Simulation summary

polar Pca2₁ Hf0.5Zr0.5O2 containing Ca on 6.25% of cation sites together with compensating O-site vacancies on 3.12% of O sites, film orientation (111), biaxial strain +2%, one Hf15Zr15Ca2O62 SQS, switching path: uniform, polar ↔ spacer layer swap by r2SCAN+rVV10 → volume per cation at the transition state 34.32 Å^3, theoretical band gap (at the transition state) 4.23 eV
gas-phase abstraction Ru(cymene)(tmm) + F → Ru(cyclo[C(C(CH3)2)CHCHC(CH3)CHCH])(tmm) + HF, cymene: p-cymene, tmm: trimethylenemethane by transition-state theory with Eckart tunneling on ωB97M-V//ωB97X-D3(BJ) (remark: not checked against measurements; in ωB97M-V at 300 °C it's limited by collisions, so only an upper bound; overstated, as the saddle lies below the reactants) → decadic logarithm of the reaction rate constant in cm³ per molecule per second at 100 °C in the high-pressure limit -9.3, decadic logarithm of the reaction rate constant in cm³ per molecule per second at 200 °C in the high-pressure limit -9.2, decadic logarithm of the reaction rate constant in cm³ per molecule per second at 300 °C in the high-pressure limit -9.2, decadic logarithm of the reaction rate constant in cm³ per molecule per second at 400 °C in the high-pressure limit -9.2
bare Pt(111) slab, F atom (bonded to Pt of the surface; one of 2 alike) of reacted NF3 (split into FN (on Pt) and 2 × F (on Pt)), surface coverage 0.94 nm⁻² by r2SCAN ΔSCF on r2SCAN+rVV10 geometries (remark: its lab check passed, but had no case like this; other products may be lower) → F 1s BE (vs. E_F, one-point calibration to experiment) 681.33 eV
ordered Ga0.125Al0.875N (Cm), Pt_Ga, chemically ordered alloy by DD-RSH-CAM → lowest stable charge state -3 e